formula; symmetry; case; functional; lowest optical phonon at the zone centre (negative if imaginary) [cm⁻¹]
tetragonal In-Sn-Pb compound In2SnPb; I-4m2; -2% uniaxial strain along [010]; GGA-PBEsol; 56.88